## Ba3ScAlO6 [Cmmm]
DFT-r2SCAN results
atomic volume: 15.7 Å³/atom

## monoclinic Ge2 Pb1 Rb2 Te4 [C2/m]
DFT-r2SCAN results
atomic volume: 35.6 Å³/atom

## monoclinic Ge4 Ni1 Pd2 Pt1 [Pm]
DFT-r2SCAN results
atomic volume: 15.6 Å³/atom

## ZnCdSeTe [P3m1]
DFT-PBEsol results
atomic volume: 28.1 Å³/atom

## monoclinic As1 Cs1 H1 [C2/m]
DFT-HSE06 results
atomic volume: 30.4 Å³/atom

## rhombohedral S1 Se1 Ta1 [R3m], R3m configuration, 30% heteroatomic pairs
rev-vdW-DF2 results
atomic volume: 20.6 Å³/atom

## rhombohedral Al2 As1 Ga4 N3 P2 [R3], under biaxial strain of +2.4% in the (0001) plane
DFT-r2SCAN results
atomic volume: 16.2 Å³/atom

## Ga2Al2NP3 [P3m1], +3% uniaxial strain along [0001]
DFT-r2SCAN results
atomic volume: 18.1 Å³/atom

## tetragonal Al1 Sn1 Ta4 [I422]
DFT-PBEsol results
atomic volume: 17.9 Å³/atom

## monoclinic As1 Mg6 Pd8 Sb1 [P2/m], under biaxial strain of -0.5% in the (001) plane
DFT-PBEsol results
atomic volume: 15.7 Å³/atom

## hexagonal Ru2 Ta1 [P6422]
DFT-r2SCAN results
atomic volume: 15.3 Å³/atom

## orthorhombic Ni2 Si6 Ti1 [Immm], under biaxial strain of -2% in the (010) plane
DFT-r2SCAN results
atomic volume: 13.7 Å³/atom